Calculations on tetragonal ZrNi2As2 (I4/mmm) with MS-PBEl yield a N(E) within ~0.2 eV of EF of 0.487 states/eV per atom.